According to scalar-relativistic Hartree-Fock, a two-atom system of uncharged Ar and Rb in free space (state: lowest found, energy reference: free atoms) (remark: not checked against measurements) has an interaction energy ΔE_int at 1.1 Å of 101.2 eV, an interaction energy ΔE_int at 1.2 Å of 72.92 eV, an interaction energy ΔE_int at 1.3 Å of 53.64 eV, an interaction energy ΔE_int at 1.4 Å of 40.24 eV, an interaction energy ΔE_int at 1.5 Å of 30.00 eV and an interaction energy ΔE_int at 1.6 Å of 22.26 eV.
According to transition-state theory on r2SCAN+rVV10, the reaction RuEt(CO)2* + H2 → RuH(CO)2* + C2H6 (with further changes of bonds) on Si(100)-(2×1), with one H on each dimer atom, carrying the product of Si-H* + RuCpEt(CO)2 → Si-RuEt(CO)2* + CpH (supercell area 1.18 nm², p_gas = 10 Pa) (remark: not checked against measurements; a lower path may exist; other bonds change too) has a log10(k_−1/s⁻¹) for the reverse step at 250 °C of 4.5.
According to RPBE//r2SCAN+rVV10, the reaction H(g) + H* → H2(g) (abstraction by a radical) at a surface Si atom at a step's edge on hydrogen-covered (0001̄) face of 4H-SiC with bilayer-high surface steps (in-plane supercell area 2.62 nm²) (remark: not checked against measurements) has an overall reaction energy, from separated reactants to separated products of -0.89 eV.
At the r2SCAN+rVV10 on rev-vdW-DF2 geometries level, an ordered monolayer of the carboxylic acid C13H26O2 (R-COOH → RCOO* + ½ H2, R = dodecyl) on bare (111)-oriented copper surface (molecules packed at 4.55 per nm², 1 to a cell) (remark: this kind of calculation missed its lab check; such changes were mostly too negative) shows a work function change upon coating of -1.12 eV.